formula & symmetry & system & method & remark & result \\
\hline
aqueous F⁻ attack on cluster-modeled low-k organosilicate (Si(CH$_{3}$)F$_{2}$-OSiH$_{3}$) with Si-O bond rupture & - & 3 additional explicit water molecules, 1 M etchant, associative mechanism & PBE0-D3(BJ)/SMD//B3LYP-D4 & this method missed its lab check; no saddle was found, so a constrained structure stands in for it & Gibbs free energy change ΔG on going from the separated reactants to the second TS (Si–O scission) at 25 °C 75.5 kJ/mol \\
bare, unpassivated (0001) surface of the α polymorph of Al$_{2}$O$_{3}$ & - & C atom (in C2H7OSi; bonded to 3 H and Si; one of 2 alike) of reacted SiMe3(OH) (split into C2H7OSi (on Al and O) and CH3 (on Al)), at a coverage of 0.73/nm² & PBEsol ΔSCF on r2SCAN+rVV10 geometries & not checked against measurements; other products may be lower & core-level C 1s binding-energy shift (relative to C bonded to 3 H and Si in gaseous SiMe3(OH)) -0.39 eV \\
a-In–Ga–Zn–O with cation ratio In:Ga:Zn = 3:1:1 & - & In atom (bonded to 6 O at 2.15 to 2.27 Å), defect-free quenched configuration #5 & LAK on r2SCAN geometries & such values missed their lab check, which had only other elements; a learned potential made the glass & indium-115 quadrupolar coupling C_Q 200 MHz \\
substitutional Hf at the Ti site 0.8 Å below the Si/Ti-terminated TiSi(210) surface & - & in the b < c < a setting & BEEF-vdW on rescaled rev-vdW-DF2 geometries & the same calculation in rev-vdW-DF2 missed its lab check on pure metals & formation energy of substitutional Hf on the Ti site (referenced to the elemental solids) 0.02 eV; segregation energy ΔE$_{seg}$ referenced to a like site 5.1 Å beneath the surface (negative values favour this site) -0.08 eV \\
beta-silicon nitride & P6$_{3}$/m, no. 176 & silicon-site aluminum paired with a silicon-on-nitrogen antisite defect, charge +1, spin 1/2, on the N site with 3 Si at a mean 1.73 Å, about C1 symmetry, nucleus: Si with 3 N at 1.70 to 1.73 Å and 1 Si at 2.21 Å, 2.21 Å from the atom with the most spin & PBEsol on HSE06 geometries & this charge is never the stable one & Voronoi spin population of the atom 0.032 electrons \\
single Si vacancy at the Si-terminated C11b-WSi$_{2}$(112) surface & - & surface atoms displaced to the lowest-energy structure found in the as-cut cell & RPBE & not checked against measurements; may depend on the cell's size; this form of the face wouldn't be stable in equilibrium; may not be converged with the cell's size & effective formation energy E$_{f}$,eff at T = 300 °C, referenced to the stoichiometric bulk 0.81 eV \\
Pca2₁ HfO$_{2}$ with 6.25% Tb on cation sites, compensated by vacancies on 1.56% of O sites & - & stress-free, Hf$_{30}$Tb$_{2}$O$_{63}$ SQS supercell, one configuration & DFT-PBEsol & not checked against measurements; 4f levels left out & theoretical band gap E$_{g}$ (counting any defect levels) 3.4 eV \\
B–N bond cleavage in B(NH$_{2}$)$_{2}$–NHB(NH$_{2}$)$_{2}$ (cluster model of BN) by aqueous acid hydrolysis with H$_{3}$O⁺ & - & 3 additional explicit water molecules, 1 M etchant, associative mechanism & ωB97M-V/SMD//B3LYP-D4 & this method missed its lab check & Gibbs free energy change for forming the third intermediate (adduct) from the isolated reactants at 25 °C -63.5 kJ/mol; Gibbs free energy of the fourth intermediate (adduct) relative to the separated reactants at 25 °C -17.9 kJ/mol; free energy of intermediate 5 (adduct) at 25 °C with respect to the separated reactants -44.0 kJ/mol; G(TS6, B-N breaking) − G(separated reactants) at 25 °C -13.3 kJ/mol; Gibbs free energy change from the separated reactants to the product complex at 25 °C -41.3 kJ/mol \\
substitutional S (for Si) at the B20-CoSi/Ru (001)/(0001) coincidence interface & - & A = 0.96 nm² per solute, coincidence lattice of 5:15 surface meshes, azimuthal rotation 11.6°, Ru strained by 2.5% and -1.4% & RPBE & the same calculation in r2SCAN missed its lab check; an idealized interface, with no sites tried inside the Ru; the interface was relaxed in a higher electronic state; the host has moments that may be an artifact; the conductor would break within itself first & free-surface minus interface segregation energy per solute atom (Rice-Wang, negative = embrittling), with the solute on the Ru fracture surface -1.58 eV \\
α-cristobalite SiO$_{2}$(101) surface with 4.9 single silanol groups per nm² & - & band of the antisymmetric deformation of CH3 bonded to Hf (2 modes per cell) at the reacting site after the step O-H* + Hf(MeCp)2Me(OMe) → O-Hf(MeCp)2Me* + MeOH, cell covering 1.6 square nanometres & r2SCAN+rVV10 & such values missed their lab check in r2SCAN+rVV10; the product may have lower forms & intensity-weighted ⟨ν̃_harm⟩ 1444 1/cm; ω$_{harm}$ (D in place of H) 1048 1/cm \\
bare anatase TiO$_{2}$(001) surface & - & etch step *Ti + *OH + HBr(g) → *Ti-Br + H2O(g) (HBr turning OH into H2O; once the site has reacted with 1 HBr), simulation cell with a 1.28 nm² cross-section parallel to the surface & RPBE//r2SCAN+rVV10 & not checked against measurements; a barrierless path may exist; a higher saddle may lie on the way; no saddle was found; the surface is metastable, as it has a lower form & activation energy referenced to the starting configuration of the path 0.67 eV \\
rupture of the Si–N linkage of Si(NH$_{2}$)(OH)$_{2}$–N(SiH$_{3}$)$_{2}$ (a molecular model of silicon nitride) by H$_{3}$PO$_{4}$ and H$_{3}$O⁺ acting together in water & - & associative mechanism, 3 additional explicit waters, preformed etchant complex at 1 mol/L & B3LYP-D4/C-PCM & this method missed its lab check; probably overstates the barrier, as another protonated group would leave first; ωB97M-V's Si-N barriers are far below those from measured etch rates & increase in Gibbs energy at 25 °C across the pair of points setting the barrier in ωB97M-V 35.7 kJ/mol \\
Mo-site Te in free-standing 2H-MoTe$_{2}$ single layer & - & - & rev-vdW-DF2 & such values missed their lab check & ε(+/0) − E$_{v}$ -0.03 eV \\
amorphous InGaZnO4 & - & reaction In-O + H2S → In-SH + H-O of one molecule with one In-O bond, at one 2.12 Å bond picked as typical, with the attacked In bonded to 5 O, and the leaving O to 4 In at angles of 90°, 99° and 117° to the bond & transition-state theory on r2SCAN+rVV10 & not checked against measurements; a learned potential made the glass; other bonds change too; the search is unsure in glasses with a metal; the attacked bond doesn't fully break; no tunnelling or back reaction & log10(r/s⁻¹) for the per-bond rate r at 400 °C and an equilibrium gas pressure of 1 bar -25.0; log10(r/s⁻¹) for the per-bond rate r at 900 °C and an equilibrium gas pressure of 1 bar -12.4 \\
RuSi (ruthenium monosilicide) & Pm$\bar{3}$m, no. 221 & Br bound to the Ru vacancy, Br with 8 Si and 4 Ru neighbors, incl. vacancy formation, μ_Br from HBr with H$_{2}$ released, μ_Ru from pure Ru & DFT-r2SCAN & not checked against measurements & E$_{sol}$ (no ZPE) 8.47 eV; ZPE-corrected solution energy 8.47 eV \\
MFM capacitor of tetragonal (P4mm) KNbO$_{3}$ (001) with its Ru-terminated RuAl(001) top and bottom electrodes shorted & - & 16 cation-plane slab terminated by NbO$_{2}$ at the bottom and KO at the top, RuAl electrodes (CsCl structure type) strained in-plane to the film, abrupt interfaces, single domain, P down (toward the bottom interface) & PBEsol with a finer k-mesh on r2SCAN+rVV10 geometries & the same calculation in HSE06 missed its lab check; the electrode is strained by up to 5.8%; sensitive to the k-mesh; carriers spilled into the film in r2SCAN+rVV10, so barriers and fields reflect a pinned band edge, not the interface & electron barrier Φ$_{e}$ at the interface with negative bound polarization charge 0.08 eV; electron barrier height for polarization directed toward the interface -0.25 eV; hole SBH at the interface on the tail side of the polarization vector 1.47 eV; depth of the valence-band maximum below the electrode Fermi level (P toward the interface) 1.80 eV \\
protonolysis reaction WO$_{2}$Cl$_{2}$(g) + CH$_{3}$CH$_{2}$OH(g) → WO$_{2}$(CH$_{3}$CH$_{2}$O)Cl(g) + HCl(g) & - & - & transition-state theory with Eckart tunneling on ωB97M-V//ωB97X-D3(BJ) & this method missed its lab check on rates & log10 of the high-pressure-limit rate constant (cm³ molecule⁻¹ s⁻¹) at 100 °C -17.1; log10 of the high-pressure-limit rate constant (cm³ molecule⁻¹ s⁻¹) at 200 °C -16.7; log10 of the high-pressure-limit rate constant (cm³ molecule⁻¹ s⁻¹) at 300 °C -16.4; log10 of the high-pressure-limit rate constant (cm³ molecule⁻¹ s⁻¹) at 400 °C -16.1 \\
solid C12H24B3N3 (SMILES C1CCN2B(C1)N1CCCCB1N1CCCCB21) & - & molecular crystal, space group C2/c, 4 formula units per primitive cell, an ordered model of a disordered crystal & PBE0-D4//rev-vdW-DF2 & the same calculation in rev-vdW-DF2 missed its lab check on differences between like compounds & static energy of sublimation ΔE$_{sub}$, phonons and molecular vibrations excluded 103.1 kJ/mol; molar enthalpy of sublimation at T = 298 K, taken as the electronic sublimation energy minus 2RT 98.2 kJ/mol; van der Waals (D4) contribution to the static-lattice sublimation energy 125.6 kJ/mol \\
interstitial H near the interface of HfO2 on Ge(001) & - & 0.2 Å into the Ge from interface 1, the upper (001) face of Ge against HfO2, bonded to 1 O at charge +1, bonded to 1 O at charge -1 & DFT-HSE06 & one site in one model; one charge is only metastable; its rebonding leaves an atom further out short of a bond; the H stays a proton, with its electrons on the stack's own atoms; this method missed its lab check; includes rebonding & vertical CTL (0 → -1) referenced to the Ge VBM 0.63 eV; E$_{rel}$ (q: 0 → -1, after the vertical transition) 1.55 eV; vertical CTL (-1 → 0) referenced to the Ge VBM -0.20 eV; configuration-coordinate difference ΔQ between the 0 and -1 charge states 15.3 amu^½ Å \\
heavily Cd-doped InAlP$_{2}$ (P-4m2) with 6.25% substitution on the Al sublattice (6.8×10²⁰ cm⁻³) & - & chemically ordered alloy, periodic neutral impurities, r2SCAN lattice of the undoped host, spin-orbit coupling neglected & TASK on r2SCAN geometries & not checked against measurements & free holes per dopant 1 \\
heavily doped AlSb (F-43m) with 1.56% substitution of Al by Mg ([Mg] = 2.7×10²⁰ cm⁻³) & - & periodic doping, neutral charge state, lattice vectors held at pristine r2SCAN+rVV10 values, SOC off & LAK on r2SCAN geometries & not checked against measurements & Fermi level position below the valence band maximum 0.108 eV; ε$_{c}$ − ε$_{F}$ 1.727 eV \\
gaseous P(O)H & - & name: hydridooxophosphorus & binary-encounter-Bethe (BEB) theory on Hartree-Fock orbitals with an ωB97M-V threshold & this method missed its lab check & maximum total electron ionization cross section σ$_{max}$ 4.83 Å² \\
bare CoSi2(111), ending in a Si-Co-Si trilayer & - & Cl atom (in Cl2MoO; bonded to Mo, and to Si of the surface) of reacted MoOCl4 (split into Cl2MoO (on Co and Si), Cl (on Si) and Cl (on Co and Si)), coverage 0.91 per nm² & r2SCAN+rVV10 & other products may be lower & chlorine–molybdenum bond length 2.76 Å; Cl(adsorbate)-Si(surface) bond distance 2.17 Å; vertical offset Δz from the highest non-H atom of the pre-adsorption surface 2.2 Å \\
monoclinic zirconia & - & zirconium-site aluminum paired with zirconium-site germanium, charge 0, spin 1/2, about C1 symmetry, nucleus: Zr with 7 O at 2.03 to 2.29 Å, 2.21 Å from the atom with the most spin & DD-PBE0 on HSE06 geometries & a lower, rearranged state exists; the isotropic part lacks core polarization & b(⁹¹Zr) (axial hf coupling, A∥ = a + 2b) -0.95 MHz \\
4H-silicon carbide & - & carbon-site chlorine paired with silicon-site gallium, 4H structure, charge state -2, defect point group C1 & RPBE at r2SCAN's lattice & - & minimum Cl-Si bond distance at the defect site 2.178 Å \\
non-crystalline In-Zn oxide of metal composition In:Zn = 5:1 & - & In atom (bonded to 6 O; 3.08 Å from the defect) at interstitial H (charge +1; as a hydroxyl; nearest metals In at 2.6 Å, In at 2.8 Å, In at 2.9 Å, In at 2.9 Å and In at 3.1 Å) & DFT-r2SCAN & not checked against measurements; a learned potential made the glass; without the cell's charged background, about 0.2 eV higher per unit of positive charge; with the core hole its sign may differ & In 1s BE shift (initial state only) vs. mean In BE of the defect-free film 0.00 eV; defect-induced initial-state shift in the In 1s binding energy of the same atom -0.02 eV \\
HfO2 & - & recoiling Hf atom, monoclinic baddeleyite structure, axes a < b < c, β = 99°, bonded to 7 O, 192-atom cell at 0 K, kicked along [-1 0.71 -0.52], 22° from pointing at a bonded neighbour, on a line that passes 0.8 Å from the O atom 4.9 Å ahead, one trajectory after a recoil of 32.6 eV & PBEsol on r2SCAN geometries & not checked against measurements & excess potential energy ΔE$_{pot}$ over the pristine lattice at the trajectory's highest-energy snapshot 22.70 eV \\
Si0.5Ge0.5(100)-(2×1), with one H on each dimer atom & - & W atom (in F5W; bonded to 5 F, and to Si of the surface) of the adsorbed product of the step Si-H* + WF6 → Si-WF5* + HF, coverage 0.82 per nm² & r2SCAN ΔSCF on r2SCAN+rVV10 geometries & not checked against measurements; one random arrangement of the alloy; the product may have lower forms; less sure for a transition metal in a compound & W 4f7/2 BE shift, initial-state part (reference: W bonded to 6 F in gas-phase WF$_{6}$) -2.07 eV \\
amorphous Ga$_{2}$O$_{3}$ & - & O atom (bonded to 3 Ga; 2.64 Å from the defect) at an O vacancy holding two H (charge 0; as two H on metals; the missing O was bonded to 3 Ga; nearest metals Ga at 1.7 Å, Ga at 2.1 Å, Ga at 2.9 Å, Ga at 3.2 Å and Ga at 3.5 Å) & HSE06 on r2SCAN geometries & such values missed their lab check; a learned potential made the glass & oxygen-17 quadrupolar coupling C_Q 6.12 MHz \\
W (tungsten) & Im$\bar{3}$m, no. 229 & migration of the Ga$_{\mathrm{W}}$–V$_{\mathrm{W}}$ pair, path: the lowest for long-range travel & RPBE & - & migration barrier 2.00 eV \\
gaseous V(NtBu)H3 & - & name: (tert-butylimido)trihydridovanadium & PBE0-D3(BJ)//ωB97X-D3(BJ) & not checked against measurements & VEA 1.04 eV; AEA 1.73 eV; vertical detachment energy of the anion 2.14 eV \\
polar o-ZrO$_{2}$ co-doped on the cation sublattice with Ge (6.25%) and Sn (6.25%) & - & stress-free, Zr$_{28}$Ge$_{2}$Sn$_{2}$O$_{64}$ SQS supercell, one configuration & DFT (LDA) & not checked against measurements & tr(ε$_{∞}$)/3 5.40 \\